Simulation summary

Q: What does RPBE//rev-vdW-DF2 give for Al(C2H5)3 adsorbed on Al-terminated θ-CuAl2(001) precovered with 2.2 Me-amd per nm² (1.83 nm² cell, Me-amd: N,N'-dimethylacetamidinate) (remark: the same calculation in rev-vdW-DF2 missed its lab check on clean surfaces; the surface itself rearranges; the layer has a lower arrangement that the search missed; the clean surface's cell may differ in width)?
A: The change in adsorbate binding energy from the clean surface (positive = weakened, negative = strengthened) is 1.20 eV.

Q: What does rev-vdW-DF2 give for an ordered monolayer of the thiol C18H38S (R-SH → RS* + H*, R = octadecyl, H* on a surface anion) on bare β-Ga2O3(010) (4.37 molecules per nm², 3 per cell) (remark: not checked against measurements; the uncoated surface has a lower, rebuilt form)?
A: The energy of reaction per attached molecule starting from the unfunctionalised substrate and the gas (negative if downhill) is -3.35 eV and the SAM formation energy per area vs the unfunctionalized surface and gas-phase precursor (favorable when negative) is -14.6 eV/nm².

Q: What does rev-vdW-DF2 give for an ordered monolayer of the thiol C11H25NS (R-SH → RS* + ½ H2, R = 11-aminoundecyl) on bare Ta(110) (4.35 molecules per nm², 1 per cell) (remark: this kind of calculation missed its lab check)?
A: The adlayer thickness from the outermost atom of the uncoated surface to that of the adsorbates, disregarding hydrogen is 14.1 Å.

Task: estimate the r2SCAN meta-GGA result for an N dangling bond (backed by two Si) with added H near the interface of Si3N4 on the polar faces of GaN (5.4 Å into the amorphous Si3N4 from interface 1, the Ga face, (0001), of GaN against Si3N4) (remark: one site in one model; a lower structure may be missing; not checked against measurements).
Answer: E$_{b}$,H (positive if bound) w.r.t. interstitial H 1.8 Å into amorphous Si$_{3}$N$_{4}$ at E$_{F}$ = GaN mid-gap 0.66 eV and H binding energy (positive if bound) relative to interstitial H 1.8 Å into amorphous Si$_{3}$N$_{4}$, Fermi level at the CBM of GaN 0.83 eV

Q: What does r2SCAN+rVV10 give for the reaction Sb(CH3)3(g) → Sb(CH3)2* + CH3* (dissociative adsorption) at neighbouring atoms of two dimers in one row (bare Si and bare Si) on otherwise H-covered Si(001)-2×1 (2.36 nm² cell)?
A: The TS distance between the Sb and Si atoms that become bonded is 2.94 Å, the TS distance between the C and Si atoms that become bonded is 2.52 Å, the transition-state interatomic distance of the Sb–C bond broken in the reaction is 2.49 Å and the lower bound on the magnitude of the imaginary frequency at the transition state is 327 1/cm.

Task: estimate the LAK on r2SCAN geometries result for a Ga atom (bonded to 4 O; 3.67 Å from the defect) at an O vacancy holding one H (charge +1; as H on metal; the missing O was bonded to 1 In and 2 Ga; nearest metals Ga at 1.6 Å, Ga at 2.0 Å, In at 2.5 Å, Ga at 3.3 Å and Ga at 3.6 Å) in amorphous In-Ga oxide (In:Ga = 1:5) (remark: such values missed their lab check; a learned potential made the glass).
Answer: ⁷¹Ga quadrupolar coupling constant C_Q 22.6 MHz

Q: What does PBEsol on HSE06 geometries give for the Ge–Hf complex (Ge$_{\mathrm{Al}}$–Hf$_{\mathrm{Al}}$) in wurtzite aluminium nitride (No. 186) (charge -1, spin 1/2, about Cs symmetry, nucleus: Ge with 3 N at 1.99 to 2.00 Å and 1 Hf at 2.59 Å, part of the defect, 2.59 Å from the atom with the most spin) (remark: the isotropic part lacks core polarization)?
A: The isotropic ⁷³Ge hyperfine constant is 51.7 MHz and the uniaxial part (A∥ − A$_{iso}$)/2 of the Ge-73 hyperfine tensor is -5.63 MHz.

Task: estimate the DFT-LDA result for a bilayer of GaSe-type GaInS2 (S-In-Ga-S from the bottom) on SnSe2 sliding from AbC AccA to AbC BaaB stacking (sites lettered from the bottom, anions in capitals, strained to a common lattice) (remark: not checked against measurements).
Answer: unit cell length a 3.712 Å, electrostatic potential step change (top − bottom, in vacuum) -51.0 mV, switchable vertical polarization in 2D (half the absolute difference in areal dipole density between the two states) 0.226 pC/m, interlayer sliding barrier for sliding away from AbC AccA stacking 19.60 meV per unit cell, sliding barrier normalized by interface area, starting from AbC AccA stacking 1.642 meV Å⁻² and activation energy for interlayer sliding from AbC BaaB stacking 10.49 meV per unit cell

Task: estimate the DD-PBE0 on HSE06 geometries result for C incorporated on the O sublattice in A-type lanthanum sesquioxide (charge 0, spin 1, on the O site with 6 La at a mean 2.73 Å, about C2h symmetry, nucleus: O with 4 La at 2.34 to 2.44 Å, 5.08 Å from the atom with the most spin, mean of 2 alike).
Answer: ¹⁷O Fermi contact term -1.29 MHz, anisotropic ¹⁷O hyperfine coupling constant b (A∥ = a + 2b) -0.53 MHz, quadrupolar coupling constant χ of oxygen-17 -0.51 MHz and Voronoi spin population of the atom 0.005 electrons

Q: What does HISS give for an O vacancy with added N near the interface of amorphous HfO2 on amorphous SiO2 (5.5 Å into the amorphous HfO2 from interface 1) (remark: one site in one model; a metastable level in HSE06; the defect moves or rebonds away from this site; includes a wider rearrangement of the stack; an unsure charge correction; the same calculation in HSE06 missed its lab check)?
A: The (+4/+3) charge transition level above the VBM of amorphous HfO$_{2}$ is 3.04 eV and the (+3/+2) charge transition level above the VBM of amorphous HfO$_{2}$ is 2.60 eV.

Q: What does HSE06 (partly with r2SCAN force constants) + T-matrix and Boltzmann transport give for Pt incorporated on the Zn sublattice in wurtzite zinc monoxide (No. 186) (-1 charge state, 1 unpaired spin, Pt displaced from the lattice site, 1×10²⁰ defects per cm³, at 300 K, within the relaxation time approximation, without phonon-carrier scattering) (remark: the same calculation in r2SCAN missed its lab check on dopants that give free carriers; the defect's scattering is probably a little low; leaves out scattering by the defect's spin or reorientation)?
A: The phonon frequency f_50 at 50% of the accumulated κ$_{ph}$ is 2.4 THz and the phonon mean free path ℓ at which the normalised accumulated κ is 50% is 30 nm.

Q: What does rev-vdW-DF2 give for Ru(acac)3 adsorbed on Ru(0001) precovered with 5.7 NH per nm² (1.59 nm² cell, acac: acetylacetonate) (remark: this method missed its lab check on clean surfaces)?
A: The binding energy to the surface (negative if bound) is -2.11 eV and the change in adsorbate binding energy from the clean surface (positive = weakened, negative = strengthened) is 1.04 eV.

Q: What does r2SCAN+rVV10 give for HF-adsorbed anatase TiO$_{2}$(001) (0.8 HF/nm², initially bare) (lateral cell area of 1.28 nm²) (remark: a rebuilt layer, which a real surface needn't reach; the starting surface has a lower form)?
A: The mean net atomic charge (Bader) before modification, surface Ti that gains 1 added F neighbours is 2.29 e, the mean QTAIM (Bader) atomic charge of surface Ti in the modified surface, 1 added F attached is 2.29 e, the mean interatomic distance, prior to modification, along the Ti–O back bonds that stay intact, for surface Ti binding 1 added F is 1.945 Å and the average backbond length to O after the modification for surface Ti bound to 1 of the added F (intact backbonds only) is 1.866 Å.

Q: What does LAK on r2SCAN geometries give for an In atom (bonded to 5 O; 3.98 Å from the defect) at an O vacancy (charge +2; the missing O was bonded to 3 In and 1 Ga; nearest metals Ga at 2.0 Å, In at 2.3 Å, In at 2.7 Å, In at 2.8 Å and In at 3.1 Å) in amorphous oxide of In and Ga in the atomic ratio 3:1 (remark: such values missed their lab check, which had only other elements; a learned potential made the glass; the sign means little, as η is near 1)?
A: The quadrupole coupling constant C_Q of ¹¹⁵In is -132 MHz.

Task: estimate the LAK on r2SCAN geometries result for a Zn atom (bonded to 4 O; 2.23 Å from the defect) at an O vacancy with one H 4.2 Å away (charge -1; as H on metal; the missing O was bonded to 2 In, 1 Ga and 1 Zn; the metals nearest to the vacant site are In at 1.6 Å, In at 2.0 Å, Zn at 2.2 Å, Ga at 3.3 Å and Ga at 3.4 Å) in am-InGaZnO$_{4}$ (remark: such values missed their lab check; a learned potential made the glass; metals trap two of the electrons, and in HSE06 such forms are almost never as stable as charge +1; the sign means little, as η is near 1).
Answer: electric quadrupole interaction constant C_Q(⁶⁷Zn) 30.8 MHz

Task: estimate the ωB97X-D3(BJ) result for a gas-phase ligand-exchange intermediate (reactants MoO$_{2}$Br$_{2}$ + TiCl$_{4}$, products MoO$_{2}$BrCl + TiBrCl$_{3}$) (singlet, whose only reacting bonds are the old Mo-Br and the new Mo-Cl, off the path).
Answer: d(Mo–Br) for the bond broken by the reaction 2.44 Å, Mayer bond order (MBO) of the Mo–Br bond cleaved during the reaction 1.12, d(Ti–Cl) for the bond broken by the reaction 4.79 Å, Mayer bond order (MBO) of the Ti–Cl bond cleaved during the reaction 0.00, d(Mo–Cl) for the bond formed by the reaction 2.26 Å and Mo-Cl Mayer bond order (bond formed by the reaction) 1.14